Calculated properties

compound & system & functional & remark & result \\
\hline
SiOCH model surface of methylated a-SiO$_2$ (2.8 Si-CH$_3$/nm², 1.4 OH/nm²) & reaction O-H* + Ru(EtCp)2 → O-Ru(EtCp)* + EtCpH (Ru(EtCp)2 = bis(ethylcyclopentadienyl)ruthenium) at a full inhibitor layer of (tert-butyl)(dimethylamino)dimethylsilane (bound by SiMe2(tBu)(NMe2) + H* → SiC6H15* + C2H7N; 0.7 per nm²), lateral cell area 1.45 nm², under 10 Pa of gas & transition-state theory on ωB97M-V//r2SCAN+rVV10 & not checked against measurements; one patch of a glass that a learned potential made; the slab may have a lower form; with estimated vibrations & log10 of the net rate per site in s⁻¹ at 150 °C, for this reaction in the absence of competing ones -24.8; log10 of the net rate per site in s⁻¹ at 250 °C, for this reaction in the absence of competing ones -19.8; log10 of the net rate per site in s⁻¹ at 350 °C, for this reaction in the absence of competing ones -16.8 \\
amorphous Si$_3$N$_4$ film surface with NH$_2$ and NH site densities of 4.3 and 4.3 nm⁻², respectively & reaction N-H* + Hf(NMe2)4 → N-Hf(NMe2)3* + HNMe2 (Hf(NMe2)4 = tetrakis(dimethylamido)hafnium) at a full inhibitor layer of butyltrihydroxysilane (bound by Si(nBu)(OH)3 + NH2* → SiC4H11O3* + NH3; 3.4 per nm²), lateral cell area 1.16 nm², under 10 Pa of gas & transition-state theory on rev-vdW-DF2//r2SCAN+rVV10 & not checked against measurements; from a constrained structure, not a true saddle; its edge-sharing tetrahedra may be unusually reactive; one patch of a glass that a learned potential made; the final products' energy is unknown; the slab has a lower form; with estimated vibrations & log10 of the net rate per site in s⁻¹ at 150 °C, for this reaction in the absence of competing ones -84.7; log10 of the net rate per site in s⁻¹ at 250 °C, for this reaction in the absence of competing ones -69.8; log10 of the net rate per site in s⁻¹ at 350 °C, for this reaction in the absence of competing ones -59.6 \\
amorphous HfO2 with 6.7 OH per nm² & reaction OH* + Hthd → thd* + H2O (Hthd = 2,2,6,6-tetramethyl-3,5-heptanedione (enol)), 2.39 nm² cell, gas at 10 Pa & transition-state theory on optB88-vdW//r2SCAN+rVV10 & r2SCAN+rVV10 missed its lab check on sticking probabilities; no saddle was found; one patch of a glass that a learned potential made; other bonds change too; with estimated vibrations & log10 of the net rate per site in s⁻¹ at 150 °C, for this reaction in the absence of competing ones 3.6; log10 of the net rate per site in s⁻¹ at 250 °C, for this reaction in the absence of competing ones 4.2; log10 of the net rate per site in s⁻¹ at 350 °C, for this reaction in the absence of competing ones 4.2; log10 of the net rate per site in s⁻¹ at 450 °C, for this reaction in the absence of competing ones 4.1 \\
disordered RuO2 layer on Ru(0001), with 3.8 OH per nm² (a model of ruthenium's native oxide) & reaction O-[C3H9Si]* + MoCl5 → O-MoCl4* + [C3H9Si]Cl at a full inhibitor layer of (dimethylamino)trimethylsilane (bound by SiMe3(NMe2) + H* → SiC3H9* + C2H7N; 2.5 per nm²), 1.57 nm² cell, gas at 10 Pa & transition-state theory on rev-vdW-DF2//r2SCAN+rVV10 & not checked against measurements; from a constrained structure, not a true saddle; its electronic state is in doubt; one patch of a glass that a learned potential made; other bonds change too; with estimated vibrations & log10 of the net rate per site in s⁻¹ at 250 °C, for this reaction in the absence of competing ones -17.3; log10 of the net rate per site in s⁻¹ at 400 °C, for this reaction in the absence of competing ones -13.9; log10 of the net rate per site in s⁻¹ at 550 °C, for this reaction in the absence of competing ones -11.7 \\
OH-terminated amorphous Ta$_2$O$_5$ (4.7 OH nm⁻²) & reaction BuPO3H2 → PC4H10O3* + H* (BuPO3H2 = butylphosphonic acid), lateral cell area 1.27 nm², under 10 Pa of gas & transition-state theory on r2SCAN+rVV10 & this method missed its lab check on sticking probabilities; a higher saddle may lie on the way; no saddle was found; one patch of a glass that a learned potential made; the product can fall back, so it assumes a further step that takes 1 s; the slab has a lower form & log10 of the net rate per site in s⁻¹ at 150 °C, for this reaction in the absence of competing ones 4.3; log10 of the net rate per site in s⁻¹ at 250 °C, for this reaction in the absence of competing ones 4.3; log10 of the net rate per site in s⁻¹ at 350 °C, for this reaction in the absence of competing ones 3.7; log10 of the net rate per site in s⁻¹ at 450 °C, for this reaction in the absence of competing ones 1.1 \\
bare (0001) face of ruthenium & reaction C4H7O2* → C4H7O* + O* at a full inhibitor layer of butanoic acid (bound by nPrCOOH → C4H7O2* + ½ H2; 6.3 per nm²), 1.57 nm² periodic slab model & transition-state theory on r2SCAN+rVV10 & this method missed its lab check on layers' densities and losses; faster ways of decomposing weren't searched; the product can fall back, so it assumes a further step that takes 1 s; the products may lie far above their lowest places & log10 of the net rate per site in s⁻¹ at 150 °C, for this reaction in the absence of competing ones -13.5; log10 of the net rate per site in s⁻¹ at 250 °C, for this reaction in the absence of competing ones -10.9; log10 of the net rate per site in s⁻¹ at 350 °C, for this reaction in the absence of competing ones -9.1; log10 of the net rate per site in s⁻¹ at 450 °C, for this reaction in the absence of competing ones -7.9 \\
bare (0001) face of cobalt & reaction HfCl4 → HfCl3* + Cl* at a full inhibitor layer of 3-hexyne (bound by hexyne → C6H9* + ½ H2; 3.4 per nm²), less one molecule per cell,, lateral cell area 1.47 nm², under 10 Pa of gas & transition-state theory on optB88-vdW//r2SCAN+rVV10 & not checked against measurements; from a constrained structure, not a true saddle; the product can fall back, so it assumes a further step that takes 1 s; the top may be a constrained point on the way into the layer; with estimated vibrations & log10 of the net rate per site in s⁻¹ at 150 °C, for this reaction in the absence of competing ones -4.9; log10 of the net rate per site in s⁻¹ at 250 °C, for this reaction in the absence of competing ones -6.4; log10 of the net rate per site in s⁻¹ at 350 °C, for this reaction in the absence of competing ones -7.3 \\
O-terminated TiN(111) with 1 ML O on the sites of the next N layer and H on 1/3 of the O atoms & reaction O-[C5H13O2Si]* + HfCl4 → O-HfCl3* + [C5H13O2Si]Cl at a full inhibitor layer of trimethoxy(propyl)silane (bound by Si(nPr)(OMe)3 + H* → SiC5H13O2* + CH4O; 1.8 per nm²), lateral cell area 1.62 nm², under 10 Pa of gas & transition-state theory on optB88-vdW//r2SCAN+rVV10 & not checked against measurements; from a constrained structure, not a true saddle; the final products' energy is unknown; with estimated vibrations & log10 of the net rate per site in s⁻¹ at 150 °C, for this reaction in the absence of competing ones -42.0; log10 of the net rate per site in s⁻¹ at 250 °C, for this reaction in the absence of competing ones -34.3; log10 of the net rate per site in s⁻¹ at 350 °C, for this reaction in the absence of competing ones -29.0 \\
bare W(110) & reaction C4H12NSi* + H2O → C4H13NSi + OH* at a full inhibitor layer of bis(dimethylamino)dimethylsilane (bound by SiMe2(NMe2)2 → SiC4H12N* + C2H6N*; 1.3 per nm²), 1.48 nm² cell, gas at 10 Pa & transition-state theory on r2SCAN+rVV10 & this method missed its lab check on layers' densities and losses; the adsorbed product is no minimum; the loss may only thin the layer; the products lie above the transition state; with estimated vibrations & log10 of the net rate per site in s⁻¹ at 150 °C, for this reaction in the absence of competing ones -16.3; log10 of the net rate per site in s⁻¹ at 250 °C, for this reaction in the absence of competing ones -9.3; log10 of the net rate per site in s⁻¹ at 350 °C, for this reaction in the absence of competing ones -4.7; log10 of the net rate per site in s⁻¹ at 450 °C, for this reaction in the absence of competing ones -1.4 \\
Si(100)-(2×1), with one H on each dimer atom & reaction GeH4 → GeH3* + H* (opening one of the surface's Si-Si bonds), 1.18 nm² cell, gas at 10 Pa & transition-state theory on HSE06-D3(BJ)//r2SCAN+rVV10 & r2SCAN+rVV10 missed its lab check on sticking probabilities & log10 of the net rate per site in s⁻¹ at 150 °C, for this reaction in the absence of competing ones -21.6; log10 of the net rate per site in s⁻¹ at 250 °C, for this reaction in the absence of competing ones -17.0; log10 of the net rate per site in s⁻¹ at 350 °C, for this reaction in the absence of competing ones -13.8; log10 of the net rate per site in s⁻¹ at 450 °C, for this reaction in the absence of competing ones -11.5 \\
amorphous Al2O3 with 7.2 OH per nm² & reaction C3H9Si* + H2 → C3H10Si + H* at a full inhibitor layer of (dimethylamino)trimethylsilane (bound by SiMe3(NMe2) + H* → SiC3H9* + C2H7N; 2.7 per nm²), 1.11 nm² cell, gas at 10 Pa & transition-state theory on optB88-vdW//r2SCAN+rVV10 & r2SCAN+rVV10 missed its lab check on layers' densities and losses; one patch of a glass that a learned potential made; the slab has a lower form; with estimated vibrations & log10 of the net rate per site in s⁻¹ at 150 °C, for this reaction in the absence of competing ones -26.0; log10 of the net rate per site in s⁻¹ at 250 °C, for this reaction in the absence of competing ones -20.5; log10 of the net rate per site in s⁻¹ at 350 °C, for this reaction in the absence of competing ones -16.8; log10 of the net rate per site in s⁻¹ at 450 °C, for this reaction in the absence of competing ones -14.1 \\
hydroxylated monoclinic ZrO2(-111), with 4.5 bridging OH per nm² & reaction O-H* + MoCl5 → O-MoCl4* + HCl, 1.33 nm² cell, gas at 10 Pa & transition-state theory on optB88-vdW//r2SCAN+rVV10 & r2SCAN+rVV10 missed its lab check on sticking probabilities; a lower path may exist; includes a rearrangement of the surface; with estimated vibrations & log10 of the net rate per site in s⁻¹ at 150 °C, for this reaction in the absence of competing ones -0.2; log10 of the net rate per site in s⁻¹ at 250 °C, for this reaction in the absence of competing ones 2.3; log10 of the net rate per site in s⁻¹ at 350 °C, for this reaction in the absence of competing ones 3.8; log10 of the net rate per site in s⁻¹ at 450 °C, for this reaction in the absence of competing ones 4.0 \\
bare Mo(110) & reaction Mo(C6H6)2 → C12H11Mo* + H* (by C-H scission) at a full inhibitor layer of bis(dimethylamino)dimethylsilane (bound by SiMe2(NMe2)2 → SiC6H17N2* + ½ H2; 2.0 per nm²), 1.54 nm² cell, gas at 10 Pa & transition-state theory on optB88-vdW//r2SCAN+rVV10 & not checked against measurements; a structure isn't fully relaxed; an unconfirmed saddle; assumes that the H is carried off; the inhibitors move aside, over an unknown barrier; with estimated vibrations & log10 of the net rate per site in s⁻¹ at 150 °C, for this reaction in the absence of competing ones -12.8; log10 of the net rate per site in s⁻¹ at 250 °C, for this reaction in the absence of competing ones -10.5; log10 of the net rate per site in s⁻¹ at 350 °C, for this reaction in the absence of competing ones -8.9 \\
clean (001) surface of C54-TiSi$_2$ & reaction [C4H9S]* + Hf(NMe2)4 → NMe2* + [C4H9S]Hf(NMe2)3 (Hf(NMe2)4 = tetrakis(dimethylamido)hafnium) at a full inhibitor layer of butanethiol (bound by BuSH → C4H9S* + H*; 5.1 per nm²), less one molecule per cell,, lateral cell area 1.57 nm², under 10 Pa of gas & transition-state theory on optB88-vdW//r2SCAN+rVV10 & not checked against measurements; from a constrained structure, not a true saddle; the slab has a lower form; the true top may be higher; with estimated vibrations & log10 of the net rate per site in s⁻¹ at 150 °C, for this reaction in the absence of competing ones -25.9; log10 of the net rate per site in s⁻¹ at 250 °C, for this reaction in the absence of competing ones -22.3; log10 of the net rate per site in s⁻¹ at 350 °C, for this reaction in the absence of competing ones -19.9 \\